With r²SCAN+rVV10, we obtain for tetragonal SrTiO3(001) with SrO termination, initially bare, after uptake of 7.4 HCl/nm² (in-plane supercell area: 1.21 nm2) (remark: a rebuilt layer, which a real surface needn't reach) a mean Bader charge before the modification (surface O bonded to 1 H of the added atoms) of -1.39 e, a mean Bader charge after the modification (surface O bonded to 1 H of the added atoms) of -1.33 e, a mean length of the intact back bonds to Sr, Ti before the modification (surface O bonded to 1 H of the added atoms) of 2.463 Å and a mean length of the intact back bonds to Sr, Ti after the modification (surface O bonded to 1 H of the added atoms) of 2.451 Å.
Calculations on initially clean Ag(111) after adsorption of 6.9 O atoms per nm² (in-plane supercell area: 0.86 nm2) with r²SCAN+rVV10 (remark: a rebuilt layer, which a real surface needn't reach) yield a mean Bader charge before the modification (lifted surface Ag bonded to 2 O of the added atoms) of -0.02 e, a mean Bader charge after the modification (lifted surface Ag bonded to 2 O of the added atoms) of 0.53 e, a mean length of the intact back bonds to Ag before the modification (lifted surface Ag bonded to 2 O of the added atoms) of 2.883 Å and a mean length of the intact back bonds to Ag after the modification (lifted surface Ag bonded to 2 O of the added atoms) of 2.962 Å.
Calculations on α-quartz SiO2(0001) with 9.7 F per nm², after replacing 4.2 O per nm² by 2 F each (in-plane supercell area: 1.44 nm2) with r²SCAN+rVV10 yield a mean Bader charge before the modification (surface Si bonded to 1 F of the added atoms) of 3.37 e, a mean Bader charge after the modification (surface Si bonded to 1 F of the added atoms) of 3.39 e, a mean length of the intact back bonds to O before the modification (surface Si bonded to 1 F of the added atoms) of 1.610 Å and a mean length of the intact back bonds to O after the modification (surface Si bonded to 1 F of the added atoms) of 1.601 Å.
Calculations on initially clean Rh(100) after adsorption of 0.9 Cl atoms per nm² (in-plane supercell area: 1.15 nm2) with r²SCAN+rVV10 (remark: its electronic state is in doubt) yield a mean Bader charge before the modification (surface Rh bonded to 1 Cl of the added atoms) of -0.04 e, a mean Bader charge after the modification (surface Rh bonded to 1 Cl of the added atoms) of 0.06 e, a mean length of the intact back bonds to Rh before the modification (surface Rh bonded to 1 Cl of the added atoms) of 2.650 Å and a mean length of the intact back bonds to Rh after the modification (surface Rh bonded to 1 Cl of the added atoms) of 2.673 Å.
With r²SCAN+rVV10, we obtain for Cl-for-OH exchanged Si(111) (7.8 per nm²) starting from one OH on every top Si (in-plane supercell area: 1.15 nm2) a mean Bader charge before the modification (surface Si bonded to 1 Cl of the added atoms) of 0.88 e, a mean Bader charge after the modification (surface Si bonded to 1 Cl of the added atoms) of 0.71 e, a mean length of the intact back bonds to Si before the modification (surface Si bonded to 1 Cl of the added atoms) of 2.351 Å and a mean length of the intact back bonds to Si after the modification (surface Si bonded to 1 Cl of the added atoms) of 2.349 Å.
Calculations on initially unpassivated NbN(100) with hydrogen adsorbed to an areal density of 15.5 atoms/nm² (in-plane supercell area: 0.78 nm2) with r²SCAN+rVV10 (remark: a rebuilt layer, which a real surface needn't reach) yield a mean Bader charge before the modification (lifted surface N bonded to 3 H of the added atoms) of -1.72 e, a mean Bader charge after the modification (lifted surface N bonded to 3 H of the added atoms) of -1.18 e, a mean length of the intact back bonds to Nb before the modification (lifted surface N bonded to 3 H of the added atoms) of 2.234 Å and a mean length of the intact back bonds to Nb after the modification (lifted surface N bonded to 3 H of the added atoms) of 2.306 Å.
Calculations on a-Si2N2O bearing 1.7 NH2, 3.4 OH and 3.4 NH nm⁻², after adsorption of 6.8 HF nm⁻² (in-plane supercell area: 1.18 nm2) with r²SCAN+rVV10 (remark: a rebuilt layer, which a real surface needn't reach; one patch of a glass that a learned potential made; the starting surface has a lower form) yield a mean Bader charge before the modification (surface Si bonded to 1 F of the added atoms) of 3.27 e, a mean Bader charge after the modification (surface Si bonded to 1 F of the added atoms) of 3.32 e, a mean length of the intact back bonds to N, O before the modification (surface Si bonded to 1 F of the added atoms) of 1.680 Å and a mean length of the intact back bonds to N, O after the modification (surface Si bonded to 1 F of the added atoms) of 1.663 Å.
Calculations on hydroxylated α-Al2O3(1-102), with 4.1 terminal OH and 4.1 bridging OH per nm², after adsorbing 0.8 HCl per nm² (in-plane supercell area: 1.22 nm2) with r²SCAN+rVV10 (remark: the starting surface has a lower form) yield a mean Bader charge before the modification (surface O bonded to 1 H of the added atoms) of -1.40 e and a mean Bader charge after the modification (surface O bonded to 1 H of the added atoms) of -1.36 e.
With r²SCAN+rVV10, we obtain for initially unpassivated GaAs(110) with oxygen adsorbed to an areal density of 26.6 atoms/nm² (in-plane supercell area: 1.35 nm2) (remark: a rebuilt layer, which a real surface needn't reach) a mean Bader charge before the modification (surface As bonded to 3 O of the added atoms) of -0.71 e and a mean Bader charge after the modification (surface As bonded to 3 O of the added atoms) of 1.79 e.
Calculations on the initially bare β-Si3N4(10-10) surface at an adsorbed H coverage of 9.1 nm⁻² (in-plane supercell area: 1.32 nm2) with r²SCAN+rVV10 (remark: a rebuilt layer, which a real surface needn't reach) yield a mean Bader charge before the modification (surface N bonded to 1 H of the added atoms) of -2.28 e, a mean Bader charge after the modification (surface N bonded to 1 H of the added atoms) of -2.00 e, a mean length of the intact back bonds to Si before the modification (surface N bonded to 1 H of the added atoms) of 1.614 Å and a mean length of the intact back bonds to Si after the modification (surface N bonded to 1 H of the added atoms) of 1.713 Å.